Compound  Symmetry  Functional  Remark  Mixing energy relative to BN and AlN in the P-6m2 structure [meV/atom]
Al5BN6  P-62m  r²SCAN+rVV10  doubtful: the cell and its end members may not have kept one structure  135.4